First-principles data

Calculations on the elementary step Mo(NH₃)F* → MoF* + NH₃* on the Mo/N termination of β-Mo₂N(001) with harmonic transition-state theory on RPBE//rev-vdW-DF2 (remark: the program warned about an electronic state) yield a log10(k_rev/s⁻¹) at 300 °C, per site at unit coverages of 6.8. Calculations on the reaction Ru(chd)(CO)3* → Ru(CO)3* + chd* on Ru(10-11) (chd: 1,3-cyclohexadiene) with harmonic transition-state theory on rev-vdW-DF2 (remark: this method missed its lab check on barriers; a ligand is bound by another atom than usual; the saddle has no imaginary mode on a rigid slab; the barrier may be too low, as DFT didn't follow the whole path; an earlier saddle may be higher) yield a log10(k_rev/s⁻¹) at 300 °C, per site at unit coverages of 6.7. Calculations on NH* → H* + N* on NH-precovered Mo(110) (7.1 NH/nm²) (1.12 nm² cell) with harmonic transition-state theory on r²SCAN+rVV10//rev-vdW-DF2 (remark: the same calculation in rev-vdW-DF2 missed its lab check on clean surfaces' barriers; the layer has a lower arrangement that the search missed; the layer rearranges into a higher form than its reference, and a lower one may exist; the search may have missed a lower arrangement of the layer) yield a log10(k_rev/s⁻¹) at 300 °C, per site at unit coverages of -0.3. With harmonic transition-state theory on rev-vdW-DF2, we obtain for the SiH₂OCH(CH₃)₂(a) → SiHOCH(CH₃)₂(a) + H(a) step on the C49-TiSi₂(021) slab terminated by Si (bulk cell with a < c < b) (remark: this method missed its lab check on barriers; the surface itself rearranges) a log10(k_rev/s⁻¹) at 300 °C, per site at unit coverages of 9.0. Calculations on SiH₂F₂* dissociation to SiHF₂* + H* at the (111) surface of rhodium with harmonic transition-state theory on rev-vdW-DF2 (remark: this method missed its lab check on barriers; it probably has a faster way to split; no saddle was found on the path; a reactant or product has no intact minimum) yield a log10(k_rev/s⁻¹) at 300 °C, per site at unit coverages of 1.4. Calculations on *MoI₄ + *SiI₃ → *MoI₃ + *SiI₄ on Si-terminated tetragonal-phase MoSi₂(112) with harmonic transition-state theory on RPBE//rev-vdW-DF2 (remark: an adsorbate has partly split; close to its periodic image, so may depend on the cell's size; only an estimate, as no saddle converged) yield a log10(k_rev/s⁻¹) at 300 °C, per site at unit coverages of -9.6. Calculations on Co(CH₂CHCH₂)* → Co(CH₂CHCH)* + H* on Al/Co-terminated CoAl(110) with harmonic transition-state theory on rev-vdW-DF2 (remark: this method missed its lab check on barriers) yield a log10(k_rev/s⁻¹) at 300 °C, per site at unit coverages of 8.9. With harmonic transition-state theory on r²SCAN+rVV10//rev-vdW-DF2, we obtain for the reaction Cu(cyclo[CH2CH2CHCHCH2CHCHCH])(hfac)* → Cu(hfac)* + cyclo[CH2CH2CHCHCH2CHCHCH]* on Al-terminated θ-CuAl2(001) (hfac: hexafluoroacetylacetonate) (remark: the same calculation in rev-vdW-DF2 missed its lab check on barriers; the saddle has no imaginary mode on a rigid slab; further bonds break past the saddle) a log10(k_rev/s⁻¹) at 300 °C, per site at unit coverages of -5.1. With harmonic transition-state theory on rev-vdW-DF2, we obtain for the reaction W(C2H5)F5* → WF5* + C2H5* on W(110) (remark: this method missed its lab check on barriers; only an estimate, as no saddle converged; a reactant or product has no intact minimum) a log10(k_rev/s⁻¹) at 300 °C, per site at unit coverages of -0.8. With harmonic transition-state theory on RPBE//rev-vdW-DF2, we obtain for I loss from SiI₃N(C(CH₃)(NCH(CH₃)₂))(CH(CH₃)₂)* to give SiI₂N(C(CH₃)(NCH(CH₃)₂))(CH(CH₃)₂)* and I* on Ni-terminated δ-Ni₂Si(100) (cell with b < a < c) (remark: further bonds break past the saddle) a log10(k_rev/s⁻¹) at 300 °C, per site at unit coverages of -5.9 and a reactive sticking coefficient at 300 °C (log10) of -13.8. Calculations on CH₃CH(CH₂)CH₃ group transfer from adsorbed Al(CH₃CH(CH₂)CH₃)I2 to the Al-terminated Al₃Ti(110) surface leaving adsorbed AlI₂ with harmonic transition-state theory on rev-vdW-DF2 (remark: this method missed its lab check on barriers) yield a log10(k_rev/s⁻¹) at 300 °C, per site at unit coverages of 10.5 and a reactive sticking coefficient at 300 °C (log10) of 0.0. Calculations on the reaction SiHF3* → SiHF2* + F* on Ni/Si-terminated NiSi(010) (axes b < a < c) with harmonic transition-state theory on RPBE//rev-vdW-DF2 (remark: the saddle has no imaginary mode on a rigid slab) yield a log10(k_rev/s⁻¹) at 300 °C, per site at unit coverages of 4.7 and a reactive sticking coefficient at 300 °C (log10) of -8.7. Calculations on *SiHF → *SiF + *H on NbSi₂(101̄2) (Si-terminated) with harmonic transition-state theory on optB88-vdW//rev-vdW-DF2 (remark: the same calculation in rev-vdW-DF2 missed its lab check on barriers) yield a log10(k_rev/s⁻¹) at 300 °C, per site at unit coverages of 9.1. Calculations on SiClF(a) → SiF(a) + Cl(a) on the Si-terminated (112) face of the tetragonal polymorph of WSi₂ with harmonic transition-state theory on r²SCAN+rVV10//rev-vdW-DF2 (remark: the same calculation in rev-vdW-DF2 missed its lab check on barriers; the surface itself rearranges) yield a log10(k_rev/s⁻¹) at 300 °C, per site at unit coverages of 7.2. Calculations on F loss from Ta(NH₂)F₅* to give Ta(NH₂)F₄* and F* on the N-terminated (101̄1) facet of epsilon-TaN with harmonic transition-state theory on RPBE//rev-vdW-DF2 (remark: the path may not begin at the reactant's pose; the saddle is mainly another motion than the bond's breaking) yield a log10(k_rev/s⁻¹) at 300 °C, per site at unit coverages of -5.7. Calculations on SiHI₂* → SiHI* + I* on Co/Si-terminated CoSi(100) with harmonic transition-state theory on RPBE//rev-vdW-DF2 (remark: a bond is so stretched that an adsorbate may be little more than its pieces) yield a log10(k_rev/s⁻¹) at 300 °C, per site at unit coverages of 10.5. With harmonic transition-state theory on RPBE//rev-vdW-DF2, we obtain for the reaction Pt(CH3)3(Cp)* → Pt(CH3)2(Cp)* + CH3* on Si-terminated PtSi(011) (axes b < a < c) a log10(k_rev/s⁻¹) at 300 °C, per site at unit coverages of -10.5 and a reactive sticking coefficient at 300 °C (log10) of -11.4. Calculations on the reaction Si2H6* + F* → SiH3SiH2* + HF* on Si-terminated IrSi(011) (axes b < a < c) with harmonic transition-state theory on RPBE//rev-vdW-DF2 (remark: an adsorbate has partly split; the path may rise further; only an estimate, as no saddle converged) yield a log10(k_rev/s⁻¹) at 300 °C, per site at unit coverages of 7.3. Calculations on *SiF₄ → *SiF₃ + *F on Mo₃Si(110) (Si-terminated) with harmonic transition-state theory on RPBE//rev-vdW-DF2 yield a log10(k_rev/s⁻¹) at 300 °C, per site at unit coverages of 0.5 and a reactive sticking coefficient at 300 °C (log10) of -13.4. With harmonic transition-state theory on r²SCAN+rVV10//rev-vdW-DF2, we obtain for the surface step Si₂H₆* + Br* ⟶ SiH₃SiH₂* + HBr* on TaSi₂(101̄2) terminated by Si (remark: the same calculation in rev-vdW-DF2 missed its lab check on barriers) a log10(k_rev/s⁻¹) at 300 °C, per site at unit coverages of 8.9. With harmonic transition-state theory on optB88-vdW//rev-vdW-DF2, we obtain for the reaction Al(CH3)3* + CuCl* → Al(CH3)3Cl* + Cu* on Cu(111) (remark: the same calculation in rev-vdW-DF2 missed its lab check on barriers; the path may rise further; a lower minimum than the products' lies just after the saddle; only an estimate, as no saddle converged) a log10(k_rev/s⁻¹) at 300 °C, per site at unit coverages of 13.1. With harmonic transition-state theory on RPBE//rev-vdW-DF2, we obtain for the reaction H2O* + O* → 2 OH* on Si-terminated MnP-type RhSi(011) (axes b < a < c) (remark: the barrier may be too low, as DFT didn't follow the whole path) a log10(k_rev/s⁻¹) at 300 °C, per site at unit coverages of -5.1.